Computed values

ordered Mg₀.₂Zn₀.₈O (P6₃mc) by rigid-ion Morse (force field) => shear modulus (Hill average) 37.27 GPa, Young's modulus (Hill average) 102.9 GPa, energy relative to the P3m1 order with 20% unlike pairs -0.003 meV/atom, Poisson's ratio (Hill average) 0.381, longitudinal speed of sound in a polycrystal 6.105 km/s, transverse speed of sound in a polycrystal 2.681 km/s
Pd₂Si (dipalladium silicide) (Fm3̄m) by DFT (LDA) => density of states within about 0.2 eV of the Fermi level 0.578 states/eV per atom, mean Fermi velocity 5.491 10⁵ m/s
ScYAl₂N₄ (P4/mmm) by DFT (LDA) (remark: doubtful: it includes the strain energy of another functional's geometry) => formation energy -1.61 eV/atom
IrWO₅ (Amm2), -1.6% (001) biaxial strain by MACE-MPA-0 (machine-learned potential) => volume 13.4 Å³/atom
matlockite-type BaFI (P4/nmm) by CHGNet 0.3.0 (machine-learned potential) (remark: without LO-TO splitting) => highest zone-center phonon frequency 212 cm-1
NbBi (I4₁md), +1.6% (001) biaxial strain by PET-MAD-S 1.6 (machine-learned potential) => lowest optical phonon at the zone centre (negative if imaginary) 92.83 cm⁻¹
WMo3Te8 (Imm2), at 4.5 GPa by optB88-vdW (remark: doubtful) => mean electron effective mass 0.49 m_e
BeMg₂O₃ (Imm2) by DFT-PBE => computed smallest direct gap 4.005 eV
WSeTe, sheet, +0.75% uniaxial strain along a shortest lattice vector by HSE06@PBE => computed smallest direct gap 1.940 eV
HfTaPd₂Si₄ (Pm) by DFT-PBE => density of states within about 0.2 eV of the Fermi level 0.316 states/eV per atom
Na₃CaLaSe₄ (P4̄3m) by DFT-PBEsol => lowest optical phonon at the zone centre (negative if imaginary) 48.65 cm⁻¹, mean electronic relative permittivity 4.360, long-wavelength refractive index (mean over directions) 2.088, birefringence (extraordinary less ordinary index) 0.000
FeNiS4 (P2/m) by DFT (LDA) => volume 13.5 Å³/atom